{"compound": "Ag5Au3", "space_group": "P4/mmm", "method": "SOGGA11", "DOS within ~0.2 eV of E_F [states/eV per atom]": 0.262}
{"compound": "Hf4CrN4", "space_group": "I4/m", "method": "r²SCAN", "DOS within ~0.2 eV of E_F [states/eV per atom]": 0.321, "degree of spin polarisation around E_F [%]": 7.21, "largest single-site spin moment (m_max) [μB]": 2.264}
{"compound": "Mg3Pd4Ga2", "space_group": "P-3m1", "method": "GGA-PBEsol", "DOS within ~0.2 eV of E_F [states/eV per atom]": 0.368}
{"compound": "TiMoN2", "space_group": "P-3m1", "method": "optB86b-vdW", "DOS within ~0.2 eV of E_F [states/eV per atom]": 0.301}
{"compound": "Ti4WMn5", "space_group": "P4/mmm", "method": "optPBE-vdW", "DOS within ~0.2 eV of E_F [states/eV per atom]": 0.908, "degree of spin polarisation around E_F [%]": -21.60, "largest single-site spin moment (m_max) [μB]": 0.732}
{"compound": "SrCoPdO6", "space_group": "P312", "method": "GGA-PBEsol", "DOS within ~0.2 eV of E_F [states/eV per atom]": 0.554, "degree of spin polarisation around E_F [%]": -57.17, "largest single-site spin moment (m_max) [μB]": 1.173}
{"compound": "CrMn2Cu", "space_group": "Fm-3m", "method": "LDA (VWN)", "remark": "doubtful", "DOS within ~0.2 eV of E_F [states/eV per atom]": 1.022, "mean Fermi speed [10⁵ m/s]": 2.169, "degree of spin polarisation around E_F [%]": -5.93, "largest single-site spin moment (m_max) [μB]": 2.737}
{"compound": "CrPt4Au3", "space_group": "I4/mmm", "method": "r²SCAN", "DOS within ~0.2 eV of E_F [states/eV per atom]": 0.604, "degree of spin polarisation around E_F [%]": 30.19, "largest single-site spin moment (m_max) [μB]": 3.355}
{"compound": "FeIr2Al4", "space_group": "I4/mmm", "method": "vdW-DF", "DOS within ~0.2 eV of E_F [states/eV per atom]": 0.284}
{"compound": "YGa3", "space_group": "Pm-3m", "system": "under biaxial strain of -2% in the (001) plane", "method": "r²SCAN", "DOS within ~0.2 eV of E_F [states/eV per atom]": 0.390, "mean Fermi speed [10⁵ m/s]": 7.706, "energy difference ΔE with respect to the unstrained lattice [meV atom⁻¹]": 9.328, "mean in-plane stress (negative in compression) [GPa]": -3.862}
{"compound": "Al3Ag2Cu2", "space_group": "I4mm", "method": "GGA-PBEsol", "DOS within ~0.2 eV of E_F [states/eV per atom]": 0.312}
{"compound": "MgZrCo2", "space_group": "Fm-3m", "system": "under biaxial strain of +1.5% in the (110) plane", "method": "GGA-PBEsol", "DOS within ~0.2 eV of E_F [states/eV per atom]": 0.428, "mean Fermi speed [10⁵ m/s]": 3.244, "energy difference ΔE with respect to the unstrained lattice [meV atom⁻¹]": 4.904, "mean in-plane stress (negative in compression) [GPa]": 3.721}